First-principles data

Calculations on Co4Al (I4/m) with r²SCAN yield a maximum magnetic moment on an individual atom of 1.73 Bohr magnetons, a μ_0M_s of 1.34 T, a magnitude of the spin polarisation of the Fermi-level density of states of 51 % and an energy by which FM order is favored over the best competing order of 100 meV per magnetic atom.
With r²SCAN, we obtain for the (130) face of Al2Fe3Si4 (Cmcm, no. 63) (spin polarisation off) an E_vac − EF of 4.68 eV.
Calculations on B4O14Sr5Te (P4/mnc, no. 128) with r²SCAN yield a self-trapped electron level depth of 2.99 eV, an electron self-trapping energy of 1.35 eV and a B-centered electron polaron level depth of 0.00 eV.
With r²SCAN, we obtain for CsN2Nb (Fd-3m, no. 227) a shear modulus G of 34 GPa and a tensile modulus of 91 GPa.